## LiPuRuRh [F-43m]
r²SCAN results
states at the Fermi level per eV per atom of its element (Pu 6d): 0.21
states at the Fermi level per eV per atom of its element (Pu 5f): 2.20
states at the Fermi level per eV per atom of its element (Ru 4d): 0.49
states at the Fermi level per eV per atom of its element (Rh 4d): 0.39

## Sc2ZrSi2 [P4/mbm]
r²SCAN results
states at the Fermi level per eV per atom of its element (Sc 3d): 0.66
states at the Fermi level per eV per atom of its element (Zr 4d): 1.49
states at the Fermi level per eV per atom of its element (Si 3p): 0.22

## Y6Sn2SbTe3 [C2/m]
r2SCAN+rVV10 results
states at the Fermi level per eV per atom of its element (Y 4d): 0.32
states at the Fermi level per eV per atom of its element (Sn 5s): 0.001
states at the Fermi level per eV per atom of its element (Sn 5p): 0.099
states at the Fermi level per eV per atom of its element (Sb 5s): 0.001
states at the Fermi level per eV per atom of its element (Sb 5p): 0.055
states at the Fermi level per eV per atom of its element (Te 5s): 0.002

## NpAl3 [Pm-3m]
r²SCAN results
states at the Fermi level per eV per atom of its element (Np 6d): 0.44
states at the Fermi level per eV per atom of its element (Np 5f): 0.82
states at the Fermi level per eV per atom of its element (Al 3p): 0.17

## Ca2Au2Hg3 [Cmmm]
r²SCAN results
states at the Fermi level per eV per atom of its element (Ca 3d): 0.33
states at the Fermi level per eV per atom of its element (Au 5d): 0.036
states at the Fermi level per eV per atom of its element (Hg 5d): 0.008

## MgZr2Rh2 [Immm]
r²SCAN results
states at the Fermi level per eV per atom of its element (Zr 4d): 1.09
states at the Fermi level per eV per atom of its element (Rh 4d): 0.29

## Mg2Sn [Pnma]
r²SCAN results
states at the Fermi level per eV per atom of its element (Sn 5s): 0.012
states at the Fermi level per eV per atom of its element (Sn 5p): 0.39

## Ti5ZnBi3 [P6_3/mcm]
r²SCAN results
states at the Fermi level per eV per atom of its element (Ti 3d): 0.77
states at the Fermi level per eV per atom of its element (Zn 3d): 0.015
states at the Fermi level per eV per atom of its element (Bi 6s): 0.010
states at the Fermi level per eV per atom of its element (Bi 6p): 0.054

## PdSi2 [Cmce]
r²SCAN results
states at the Fermi level per eV per atom of its element (Pd 4d): 0.22
states at the Fermi level per eV per atom of its element (Si 3p): 0.21

## Cu2NiGeSe4 [C2]
r²SCAN results
states at the Fermi level per eV per atom of its element (Cu 3d): 0.050
states at the Fermi level per eV per atom of its element (Ni 3d): 0.33
states at the Fermi level per eV per atom of its element (Ge 4s): 0.029
states at the Fermi level per eV per atom of its element (Ge 4p): 0.013
states at the Fermi level per eV per atom of its element (Se 4p): 0.065

## Zr2Pd2Cu2InGa [P-4m2]
r²SCAN results
states at the Fermi level per eV per atom of its element (Ga 4p): 0.28

## CaMnAl9 [P63/mmc]
r²SCAN results
states at the Fermi level per eV per atom of its element (Ca 3d): 0.16
states at the Fermi level per eV per atom of its element (Mn 3d): 0.83
states at the Fermi level per eV per atom of its element (Al 3p): 0.26

## Sc2Ga2Al [P4/mbm]
r²SCAN results
states at the Fermi level per eV per atom of its element (Sc 3d): 0.81
states at the Fermi level per eV per atom of its element (Ga 4s): 0.032
states at the Fermi level per eV per atom of its element (Ga 4p): 0.32
states at the Fermi level per eV per atom of its element (Al 3p): 0.18

## CaMg2Al9 [R-3m]
r²SCAN results
states at the Fermi level per eV per atom of its element (Ca 3d): 0.43
states at the Fermi level per eV per atom of its element (Al 3p): 0.31

## Mn2Fe [C2/c]
r²SCAN results
states at the Fermi level per eV per atom of its element (Mn 3d): 0.44
states at the Fermi level per eV per atom of its element (Fe 3d): 0.56

## La5Cu5O13 [P4/m]
r²SCAN results
states at the Fermi level per eV per atom of its element (La 5d): 0.007
states at the Fermi level per eV per atom of its element (La 4f): 0.005
states at the Fermi level per eV per atom of its element (Cu 3d): 0.22
states at the Fermi level per eV per atom of its element (O 2p): 0.095